Calculated properties

Compound & Symmetry & experiment & Method & Average DOS within approximately ±0.2 eV of the Fermi level [states/eV per atom] & Spin polarisation near the Fermi level [%] & Highest spin moment of any atom [μB] \\
\hline
MnS2 & R-3m & MnS2 (pyrite, Pa-3): ordered moment = 5 μB (for Mn) & DFT (LDA) & 0.574 & -15.54 & 2.630 \\